Calculated properties

crystal & system & functional & result \\
\hline
free pair of neutral molybdenum and iodine atoms & energetically lowest electronic state obtained & scalar-relativistic r²SCAN & energy separation of the two lowest-lying electronic configurations found at an internuclear distance of 1.4 Å 0.18 eV; energy separation of the two lowest-lying electronic configurations found at an internuclear distance of 1.5 Å 0.17 eV; energy separation of the two lowest-lying electronic configurations found at an internuclear distance of 1.6 Å 0.06 eV; energy separation of the two lowest-lying electronic configurations found at an internuclear distance of 1.8 Å 0.51 eV \\
an isolated pair of neutral Mg and Ti atoms & lowest electronic state found & scalar-relativistic r²SCAN & energy separation of the two lowest-lying electronic configurations found at an internuclear distance of 0.9 Å 0.26 eV; energy separation of the two lowest-lying electronic configurations found at an internuclear distance of 1 Å 0.96 eV; energy separation of the two lowest-lying electronic configurations found at an internuclear distance of 1.1 Å 0.85 eV; energy separation of the two lowest-lying electronic configurations found at an internuclear distance of 1.2 Å 0.57 eV; energy separation of the two lowest-lying electronic configurations found at an internuclear distance of 1.3 Å 0.37 eV; energy separation of the two lowest-lying electronic configurations found at an internuclear distance of 1.4 Å 0.19 eV \\
free pair of neutral carbon and rhenium atoms & energetically lowest electronic state obtained & scalar-relativistic r²SCAN & energy separation of the two lowest-lying electronic configurations found at an internuclear distance of 0.2 Å 0.89 eV; energy separation of the two lowest-lying electronic configurations found at an internuclear distance of 0.25 Å 0.98 eV; energy separation of the two lowest-lying electronic configurations found at an internuclear distance of 0.8 Å 0.28 eV; energy separation of the two lowest-lying electronic configurations found at an internuclear distance of 0.9 Å 0.53 eV; energy separation of the two lowest-lying electronic configurations found at an internuclear distance of 1 Å 0.19 eV; energy separation of the two lowest-lying electronic configurations found at an internuclear distance of 1.1 Å 0.72 eV \\
free pair of neutral hydrogen and gallium atoms & energetically lowest electronic state obtained & scalar-relativistic r²SCAN & energy separation of the two lowest-lying electronic configurations found at an internuclear distance of 0.6 Å 0.20 eV; energy separation of the two lowest-lying electronic configurations found at an internuclear distance of 0.7 Å 0.15 eV; energy separation of the two lowest-lying electronic configurations found at an internuclear distance of 0.8 Å 0.48 eV; energy separation of the two lowest-lying electronic configurations found at an internuclear distance of 0.9 Å 0.76 eV \\